Computed values

tricarbonyl(1,3-cyclohexadiene)ruthenium adsorbed on bare W(110), intact molecule, surface coverage 0.88 nm^-2 by vdW-DF2 (remark: at best metastable, as a reacted form is lower in r2SCAN+rVV10) → shortest C-W bond length between adsorbate and surface 2.19 Å